DFT results

Within HSE, Co1 H1 Li1 O5 S1 (P2_1/c, no. 14) is found to have a largest magnitude of the magnetisation integrated over one Co-centred atomic sphere of 2.62 μB.